Computed values

We ran r2SCAN ΔSCF on r2SCAN+rVV10 geometries on a C atom (in C2H5O; bonded to 2 H, O and C) of reacted MeCHO (turned into C2H5O (with H from the slab, on Ru)) on Ru(0001) with 1 ML of H in fcc sites (surface concentration Γ = 0.99 nm⁻²) (remark: other products may be lower) and found that its Fermi-referenced C 1s XPS binding energy calibrated to a single measured peak is 286.06 eV.
When a vacancy on the aluminum sublattice next to a carbon dopant on an aluminum site in sapphire (aluminium oxide) (charge 0, spin 1, about C1 symmetry, nucleus: Al with 6 O at 1.81 to 2.05 Å, 4.23 Å from the atom with the most spin) is calculated with HSE06 (remark: the ground state is unsure), the ²⁷Al nuclear quadrupole coupling constant (NQCC) is 5.63 MHz, the EFG asymmetry parameter η is 0.06, the Voronoi atomic spin population ρ is -0.007 electrons, the s contribution to the site's PAW-sphere spin magnetisation is -0.002 electrons, the integrated p spin density inside the atomic PAW sphere is -0.004 electrons and the d-orbital spin population in the atom's PAW sphere is -0.001 electrons.
When SiH2F adsorbed on Mo(111) is calculated with rev-vdW-DF2, the q_Bader(ads) is -0.78 e, the work-function difference between the surface with and without the adsorbate, one adsorbate per 1.2 nm² is 0.18 eV and the top harmonic vibrational frequency of the adsorbed species is 1414 1/cm.
When Ti(NH₃)Cl₃(a) → TiCl₃(a) + NH₃(a), TiN(100), N/Ti termination is calculated with r2SCAN+rVV10//rev-vdW-DF2 (remark: this method puts whole depositions too far uphill), the reaction energy with each species adsorbed separately is 0.24 eV.
When the gas-phase dissociative electron attachment e⁻ + GeF2I2 → GeFI2 + F⁻ is calculated with ωB97M-V//ωB97X-D3(BJ) (remark: not checked against measurements), the minimum energy thermochemically required for the reaction at 0 K is 1.58 eV.
We ran rev-vdW-DF2//r2SCAN+rVV10 on dimethylbis(methylcyclopentadienyl)hafnium adsorbed on a full inhibitor layer of (dimethylamino)trimethylsilane (bound by SiMe3(NMe2) + H* → SiC3H9* + C2H7N; 2.5 per nm²), less one molecule per cell, on amorphous HfO2 with 6.7 OH per nm² (1.19 nm² cell) (remark: not checked against measurements; one patch of a glass that a learned potential made) and found that its molecular adsorption energy (negative if bound) is -0.89 eV.
We ran rev-vdW-DF2 on atomic nitrogen adsorbed as a layer on Al-terminated NiAl(100) (cell cross-section 1.0 nm^2) (remark: the surface itself rearranges) and found that its WF at 12.1 per nm² is 3.69 eV, its Bader net charge per adsorbed species (mean) at 12.1/nm² is -2.21 e, its WF at 13.1 per nm² is 4.00 eV and its Bader net charge per adsorbed species (mean) at 13.1/nm² is -2.19 e.
When a C atom (in C5MoO5; bonded to O and Mo; one of 3 alike) of the adsorbed product of the step Mo(CO)6 → Mo(CO)5* + CO* on bare Cu(111) (coverage 1.14 per nm²) is calculated with PBEsol ΔSCF on r2SCAN+rVV10 geometries (remark: not checked against measurements; the product may have lower forms), the chemical shift ΔEb of the C 1s photoelectron line after adding the work function of the surface without adsorbates, taking C attached to O and Mo in gas-phase Mo hexacarbonyl as zero is -2.40 eV.
We ran PBE0-D3(BJ) on r2SCAN+rVV10 geometries on one HF molecule in low-density SiO₂ glass (at the bottleneck of one simulation cell, within a ring of 9 Si and 9 O, centered 2.56 Å from the nearest atom of the unperturbed glass, shortest contact H···O 2.08 Å) (remark: not checked against measurements; the glass is a bond-switching model; a lower path may be missing) and found that its bottleneck energy of the easiest permeation path through the glass, relative to the permeant in vacuum is -0.11 eV and its diffusion activation energy ED (maximum along the most favourable pathway through the glass, measured from the most stable site) is 0.27 eV.
When the reaction of OH⁻ with Si(OSiH₃)₂(GeH₃)-GeH₃ in water, breaking the Si–Ge bond (cluster model of native-oxide-covered SiGe) (1 M etchant, 3 more waters treated explicitly, associative channel) is calculated with r2SCAN-D4/SMD//B3LYP-D4 (remark: this method missed its lab check; the change with temperature is unreliable; ωB97M-V's barriers for Ge and SiGe are far above those from measured etch rates), the log₁₀(k_TST/s⁻¹) per bond (80 °C, [etchant] = 1 M) is 6.5.
When an In atom (bonded to 3 O at 2.05 to 2.37 Å and 2 P at 2.61 to 2.82 Å; 0.2 Å into the InP from the interface) in a stack of Al2O3 on In-terminated InP(001) is calculated with PBEsol ΔSCF on HSE06 geometries (remark: atoms' shifts narrowly missed their lab check; one small model of the interface), the In 3d binding energy shift relative to the average inside the InP layer is 0.22 eV, the In 3d BE shift due to initial-state effects, relative to the average BE inside the InP is -0.20 eV and the final-state contribution to the In 3d core-level shift relative to the mean line inside the InP is 0.42 eV.
When a substitutional mercury dopant in diamond-cubic germanium in Fd3̄m (total spin moment of 1 μB in the -1 charge state and 0 μB in the -2 charge state) is calculated with r2SCAN (remark: depends on the cell's size; such values missed their lab check), the free-to-bound emission linewidth at 0 K (electron capture in charge state -1) is 0.05 eV.